DFT results

Task: estimate the ωB97M-V//ωB97X-D3(BJ) result for the gas-phase reaction Si(CH3)2(N(CH3)2)2 + SiH3NHSiH3 → Si(CH3)2(N(CH3)2)(N(SiH3)2) + HN(CH3)2 (second reactant: a molecular model of an imide bridge; surface modeled: silicon nitride) (remark: not checked against measurements).
Answer: activation enthalpy ΔH‡ at 298 K for the singlet pathway from isolated reactants 100.4 kJ/mol

Task: estimate the PBE0-D3(BJ) result for the gas-phase reaction Mg(iPr)2 → MgH(iPr) + propene (remark: not checked against measurements).
Answer: ΔH^‡(298 K), single step 124.1 kJ/mol and ΔS‡ (298 K, 1 bar), one step -1 J/(mol K)

Task: estimate the PBE0-D3(BJ) result for the gas-phase reaction SiH3(OMe) → SiH2 + MeOH (remark: not checked against measurements; the saddle lies below the separated products).
Answer: ΔH^‡(298 K), single step 303.8 kJ/mol and ΔS‡ (298 K, 1 bar), one step 3 J/(mol K)

Task: estimate the ωB97M-V//PBE0-D3(BJ) result for the gas-phase reaction CoCl2 + SiH4 → CoHCl + SiH3Cl (remark: not checked against measurements; oxidative addition wasn't searched).
Answer: HTS − ΣH(separated reactants) at 298 K, one step 75.0 kJ/mol, Gibbs free energy of activation at 298 K and 1 bar (one step, relative to separated reactants) 108 kJ/mol, Gibbs free energy of activation at 500 K and 1 bar (one step, relative to separated reactants) 133 kJ/mol and Gibbs free energy of activation at 700 K and 1 bar (one step, relative to separated reactants) 157 kJ/mol

Q: What does PW6B95-D3(BJ)//ωB97X-D3(BJ) give for the gas-phase silylation Zn(C2H5)2 + SiH2Cl2 → Zn(SiHCl2)(C2H5) + C2H6 (remark: not checked against measurements)?
A: The activation enthalpy ΔH‡ at 298 K for the singlet pathway from isolated reactants is 140.3 kJ/mol.

Q: What does PW6B95-D3(BJ)//ωB97X-D3(BJ) give for the gas-phase silylation Co(tmeda)Cl2 + SiH4 → Co(tmeda)(SiH3)Cl + HCl (tmeda: tetramethylethylenediamine) (remark: not checked against measurements; the saddle lies below the separated products)?
A: The transition-state enthalpy relative to the free reactants at 298 K for the quartet pathway is 146.5 kJ/mol.

Task: estimate the CCSD(T)//ωB97M-V result for the gas-phase reaction BMe2(iBu) → BHMe2 + Me2C=CH2 (remark: the same calculation in ωB97M-V missed its lab check).
Answer: ΔH^‡(298 K), single step 120.5 kJ/mol

Q: What does r2SCAN-D4//ωB97X-D3(BJ) give for the gas-phase reaction Al(CH3)3 + SiH(OSiH3)3 → AlH(CH3)2 + Si(CH3)(OSiH3)3 (second reactant: a molecular model of a hydride; surface modeled: silica) (remark: not checked against measurements)?
A: The activation enthalpy ΔH‡ at 298 K for the singlet pathway from isolated reactants is 59.9 kJ/mol.

Q: What does r2SCAN-D4//PBE0-D3(BJ) give for the gas-phase reaction Al(iPr-amd)Cl2 → AlHCl2 + CH3CH(CH3)NC(CH3)NC(CH3)CH3 (iPr-amd: N,N'-diisopropylacetamidinate) (remark: the same calculation in ωB97M-V missed its lab check on main-group barriers; the saddle lies below the separated products; a bond opens before this saddle, over an unknown barrier)?
A: The ΔH‡_298 (single step) is 169.9 kJ/mol.

Task: estimate the PBE0-D3(BJ) result for the gas-phase reaction Si3H8 → Si(SiH3)2 + H2 (remark: the same calculation in ωB97M-V missed its lab check; the saddle lies below the separated products).
Answer: ΔH^‡(298 K), single step 189.7 kJ/mol and ΔS‡ (298 K, 1 bar), one step 5 J/(mol K)

Task: estimate the CCSD(T)//PBE0-D3(BJ) result for the gas-phase reaction Zn(iPr)2 → ZnH(iPr) + propene (remark: not checked against measurements).
Answer: ΔH^‡(298 K), single step 185.3 kJ/mol

Task: estimate the ωB97M-V//ωB97X-D3(BJ) result for gas-phase ligand exchange between Si(CH3)3(N(CH3)2) and SiH2Cl2 to give SiCl(CH3)2(N(CH3)2) and SiH2ClCH3 (remark: not checked against measurements).
Answer: activation enthalpy ΔH‡ at 298 K for the singlet pathway from isolated reactants 177.1 kJ/mol

Task: estimate the r2SCAN-D4//PBE0-D3(BJ) result for the gas-phase reaction InH2(SMe) → InH + MeSH (remark: not checked against measurements).
Answer: ΔH^‡(298 K), single step 164.3 kJ/mol

Task: estimate the CCSD(T)//ωB97X-D3(BJ) result for the gas-phase oxidative-addition pathway from W(CO)5 + CH4 to WH(CH3)(CO)5 (remark: the same calculation in ωB97M-V missed its lab check on activation energies; its basis overbinds saddles with such heavy atoms, so the barrier is probably too low).
Answer: activation enthalpy ΔH‡ at 298 K for the singlet pathway from isolated reactants 66.0 kJ/mol

Task: estimate the ωB97M-V//ωB97X-D3(BJ) result for the gas-phase protolysis Pt(CH3)3Cp + CH3OH → Pt(CH3O)(CH3)2Cp + CH4 (remark: this method missed its lab check on activation energies).
Answer: activation enthalpy ΔH‡ at 298 K for the singlet pathway from isolated reactants 182.1 kJ/mol

Q: What does PBE0-D3(BJ) give for the gas-phase reaction BH2(iPr) → BH3 + propene (remark: the same calculation in ωB97M-V missed its lab check; the saddle lies below the separated products)?
A: The ΔH^‡(298 K), single step is 64.5 kJ/mol and the ΔS‡ (298 K, 1 bar), one step is -5 J/(mol K).